tetragonal Al1 In1 P2 in I-42d, #122 | DFT-PBE | calculated energy band gap 1.7 eV [observed: Al0.5In0.5P (alloy, F-43m): smallest direct gap 2.61 eV (film, 6e+17 carriers per cm³, p-type cladding layer in laser structure, photoreflectance)]
Yb2Ti2O7 in Fd-3m | RPBE | net spin moment 0.2 μB/atom